DFT results

Crystal  Symmetry  Method  Result
Ho6Ni2Sn  #71  DFT (r2SCAN)  interband contribution to ε_2 at 0.5 eV 73; interband contribution to ε_2 at 0.75 eV 49; interband contribution to ε_2 at 1 eV 35; interband contribution to ε_2 at 1.25 eV 27; interband contribution to ε_2 at 1.5 eV 23; interband contribution to ε_2 at 2 eV 17
ZrAs  Fm-3m  DFT (r2SCAN)  interband contribution to ε_2 at 0.5 eV 29; interband contribution to ε_2 at 0.75 eV 14; interband contribution to ε_2 at 1 eV 10; interband contribution to ε_2 at 1.25 eV 8.7; interband contribution to ε_2 at 1.5 eV 7.8; interband contribution to ε_2 at 2 eV 8.4
bcc Sn  #229  DFT (r2SCAN)  interband contribution to ε_2 at 0.5 eV 26; interband contribution to ε_2 at 0.75 eV 26; interband contribution to ε_2 at 1 eV 29; interband contribution to ε_2 at 1.25 eV 31; interband contribution to ε_2 at 1.5 eV 27; interband contribution to ε_2 at 2 eV 24
Pd2Pt6Al  #136  DFT (r2SCAN)  interband contribution to ε_2 at 3 eV 11; interband contribution to ε_2 at 5 eV 5.4
Hf3InP  #63  DFT (r2SCAN)  interband contribution to ε_2 at 0.5 eV 45; interband contribution to ε_2 at 0.75 eV 28; interband contribution to ε_2 at 1 eV 19; interband contribution to ε_2 at 1.25 eV 19; interband contribution to ε_2 at 1.5 eV 21; interband contribution to ε_2 at 2 eV 18
Pd7Cu3  #12  DFT (r2SCAN)  interband contribution to ε_2 at 0.5 eV 96; interband contribution to ε_2 at 0.75 eV 58; interband contribution to ε_2 at 1 eV 40; interband contribution to ε_2 at 1.25 eV 31; interband contribution to ε_2 at 1.5 eV 25; interband contribution to ε_2 at 2 eV 17
TbNiZn  P-62m  DFT (r2SCAN)  interband contribution to ε_2 at 0.5 eV 106; interband contribution to ε_2 at 0.75 eV 56; interband contribution to ε_2 at 1 eV 37; interband contribution to ε_2 at 1.25 eV 31; interband contribution to ε_2 at 1.5 eV 20; interband contribution to ε_2 at 2 eV 18
CsTl2TeSe  #11  r2SCAN+rVV10  interband contribution to ε_2 at 0.5 eV 0.69; interband contribution to ε_2 at 0.75 eV 0.93; interband contribution to ε_2 at 1 eV 0.62; interband contribution to ε_2 at 1.25 eV 1.9; interband contribution to ε_2 at 1.5 eV 3.5; interband contribution to ε_2 at 2 eV 5.0
Pd3CuGa2  #72  DFT (r2SCAN)  interband contribution to ε_2 at 0.5 eV 49; interband contribution to ε_2 at 0.75 eV 16; interband contribution to ε_2 at 1 eV 8.5; interband contribution to ε_2 at 1.25 eV 15; interband contribution to ε_2 at 1.5 eV 27; interband contribution to ε_2 at 2 eV 22
NiPdCuZn  #216  DFT (r2SCAN)  interband contribution to ε_2 at 0.5 eV 20; interband contribution to ε_2 at 0.75 eV 42; interband contribution to ε_2 at 1 eV 41; interband contribution to ε_2 at 1.25 eV 30; interband contribution to ε_2 at 1.5 eV 23; interband contribution to ε_2 at 2 eV 21
Ca2Ir2Ge2B  #12  DFT (r2SCAN)  interband contribution to ε_2 at 0.5 eV 18; interband contribution to ε_2 at 0.75 eV 26; interband contribution to ε_2 at 1 eV 21; interband contribution to ε_2 at 1.25 eV 14; interband contribution to ε_2 at 1.5 eV 18; interband contribution to ε_2 at 2 eV 11
BaNi2Zn  #51  DFT (r2SCAN)  interband contribution to ε_2 at 3 eV 10; interband contribution to ε_2 at 5 eV 4.8
La2Ni3Ge5  Ibam  DFT (r2SCAN)  interband contribution to ε_2 at 3 eV 14; interband contribution to ε_2 at 5 eV 11
Hf2ZnSi2  #12  DFT (r2SCAN)  interband contribution to ε_2 at 0.5 eV 66; interband contribution to ε_2 at 0.75 eV 46; interband contribution to ε_2 at 1 eV 38; interband contribution to ε_2 at 1.25 eV 31; interband contribution to ε_2 at 1.5 eV 26; interband contribution to ε_2 at 2 eV 21
Sr3Ag4Zn4  #71  DFT (r2SCAN)  interband contribution to ε_2 at 3 eV 3.4; interband contribution to ε_2 at 5 eV 3.1
Ca3YHf2As6  #12  DFT (r2SCAN)  interband contribution to ε_2 at 3 eV 5.5; interband contribution to ε_2 at 5 eV 10
Ti4CSb  #15  DFT (r2SCAN)  interband contribution to ε_2 at 0.5 eV 52; interband contribution to ε_2 at 0.75 eV 40; interband contribution to ε_2 at 1 eV 32; interband contribution to ε_2 at 1.25 eV 31; interband contribution to ε_2 at 1.5 eV 25; interband contribution to ε_2 at 2 eV 17
V6MnIn  #200  DFT (r2SCAN)  interband contribution to ε_2 at 3 eV 20; interband contribution to ε_2 at 5 eV 7.3
Zr2PtZn16  #160  DFT (r2SCAN)  interband contribution to ε_2 at 0.5 eV 81; interband contribution to ε_2 at 0.75 eV 57; interband contribution to ε_2 at 1 eV 37; interband contribution to ε_2 at 1.25 eV 27; interband contribution to ε_2 at 1.5 eV 24; interband contribution to ε_2 at 2 eV 20
Sr2Ta5O9  P4/mmm  DFT (r2SCAN)  interband contribution to ε_2 at 0.5 eV 0.92; interband contribution to ε_2 at 0.75 eV 2.8; interband contribution to ε_2 at 1 eV 10; interband contribution to ε_2 at 1.25 eV 11; interband contribution to ε_2 at 1.5 eV 8.6; interband contribution to ε_2 at 2 eV 6.3
Y2PdAgGa4  #38  DFT (r2SCAN)  interband contribution to ε_2 at 3 eV 13; interband contribution to ε_2 at 5 eV 8.3
CoIrZnGa  #216  DFT (r2SCAN)  interband contribution to ε_2 at 3 eV 10; interband contribution to ε_2 at 5 eV 6.3
Cu2GeTeSe2  #44  DFT (r2SCAN)  interband contribution to ε_2 at 0.5 eV 4.9; interband contribution to ε_2 at 0.75 eV 5.7; interband contribution to ε_2 at 1 eV 6.9; interband contribution to ε_2 at 1.25 eV 13; interband contribution to ε_2 at 1.5 eV 12; interband contribution to ε_2 at 2 eV 6.1
BaSr2Pd  #63  r2SCAN+rVV10  interband contribution to ε_2 at 0.5 eV 46; interband contribution to ε_2 at 0.75 eV 39; interband contribution to ε_2 at 1 eV 29; interband contribution to ε_2 at 1.25 eV 22; interband contribution to ε_2 at 1.5 eV 17; interband contribution to ε_2 at 2 eV 8.7
Sr2Ni2Ga3  #12  DFT (r2SCAN)  interband contribution to ε_2 at 3 eV 9.7; interband contribution to ε_2 at 5 eV 6.2
ScRuRhIn  #47  DFT (r2SCAN)  interband contribution to ε_2 at 0.5 eV 42; interband contribution to ε_2 at 0.75 eV 26; interband contribution to ε_2 at 1 eV 17; interband contribution to ε_2 at 1.25 eV 16; interband contribution to ε_2 at 1.5 eV 15; interband contribution to ε_2 at 2 eV 19
Na3Au2Sn4  #12  DFT (r2SCAN)  interband contribution to ε_2 at 0.5 eV 15; interband contribution to ε_2 at 0.75 eV 12; interband contribution to ε_2 at 1 eV 12; interband contribution to ε_2 at 1.25 eV 15; interband contribution to ε_2 at 1.5 eV 16; interband contribution to ε_2 at 2 eV 23
YRhSi  P21/c  DFT (r2SCAN)  interband contribution to ε_2 at 3 eV 12; interband contribution to ε_2 at 5 eV 7.8
VRu2Rh8  C2/m  DFT (r2SCAN)  interband contribution to ε_2 at 0.5 eV 285; interband contribution to ε_2 at 0.75 eV 167; interband contribution to ε_2 at 1 eV 100; interband contribution to ε_2 at 1.25 eV 76; interband contribution to ε_2 at 1.5 eV 65; interband contribution to ε_2 at 2 eV 42
BaLa3Ag4  #123  DFT (r2SCAN)  interband contribution to ε_2 at 0.5 eV 37; interband contribution to ε_2 at 0.75 eV 23; interband contribution to ε_2 at 1 eV 19; interband contribution to ε_2 at 1.25 eV 13; interband contribution to ε_2 at 1.5 eV 10; interband contribution to ε_2 at 2 eV 14
Ir2B3  #12  DFT (r2SCAN)  interband contribution to ε_2 at 3 eV 14; interband contribution to ε_2 at 5 eV 11
Th2CoB10  #55  DFT (r2SCAN)  interband contribution to ε_2 at 0.5 eV 40; interband contribution to ε_2 at 0.75 eV 24; interband contribution to ε_2 at 1 eV 23; interband contribution to ε_2 at 1.25 eV 20; interband contribution to ε_2 at 1.5 eV 16; interband contribution to ε_2 at 2 eV 9.9